Within harmonic transition-state theory on rev-vdW-DF2, the reaction IrCp(CO)2* + H* → Ir(CO)2* + CpH* on Ir(100) (remark: this method missed its lab check on barriers; an adsorbate's ring lies on the surface, and has nearly left its metal; the path may rise further; only an estimate, as no saddle converged) is found to have a log10 of the forward rate constant in s⁻¹ (200 °C, per site at unit coverages) of 0.4, a log10 of the forward rate constant in s⁻¹ (300 °C, per site at unit coverages) of 2.6 and a log10 of the forward rate constant in s⁻¹ (400 °C, per site at unit coverages) of 4.1.
the elementary step Rh(acac)3* → Rh(CH₃C(O)CHC(CH₂)O)(acac)2* + H* on Rh(111) with 15.9 Zn nm⁻² preadsorbed (1.57 nm² cell, acac: acetylacetonate) was studied in harmonic transition-state theory on optB88-vdW//rev-vdW-DF2 (remark: the same calculation in rev-vdW-DF2 missed its lab check on clean surfaces' barriers; may be too fast, as any rise to the separated fragments isn't counted), where its log10 of the forward rate constant in s⁻¹ (200 °C) equals -4.4, its log10 of the forward rate constant in s⁻¹ (300 °C) equals -1.6, its log10 of the forward rate constant in s⁻¹ (400 °C) equals 0.4 and its log10 of the reaction probability per collision from the gas (300 °C) equals -14.5.
Within harmonic transition-state theory on r²SCAN+rVV10//rev-vdW-DF2, CH₃CH₂OH* → CH₃CHOH* + H* on ethylbenzene-precovered Mo(110) (1.7 molecules/nm²) (1.75 nm² cell, PhEt: ethylbenzene) (remark: the same calculation in rev-vdW-DF2 missed its lab check on clean surfaces' barriers; the search may have missed a lower arrangement of the layer) is found to have a log10 of the forward rate constant in s⁻¹ (200 °C) of 6.6, a log10 of the forward rate constant in s⁻¹ (300 °C) of 7.5, a log10 of the forward rate constant in s⁻¹ (400 °C) of 8.2 and a log10 of the backward rate constant in s⁻¹ (300 °C, per site at unit coverages) of 2.7.
the reaction Ru(CO)5* → Ru(CO)4* + CO* on Ru(0001) precovered with 10.1 O per nm² (1.59 nm² cell) was studied in harmonic transition-state theory on RPBE//rev-vdW-DF2 (remark: an adsorbed state may be short-lived; may be too fast, as any rise to the separated fragments isn't counted), where its log10 of the forward rate constant in s⁻¹ (200 °C) equals 11.9, its log10 of the forward rate constant in s⁻¹ (300 °C) equals 12.0 and its log10 of the forward rate constant in s⁻¹ (400 °C) equals 12.1.